Q: What does PBE+D3(BJ) give for Sn₄Se₅S₃ (Cm, No. 8) (ε = +4.5% along [001], all other strain components zero)?
A: The energy relative to the unstrained cell is 3.765 meV/atom and the uniaxial stress, positive in tension is 0.982 GPa.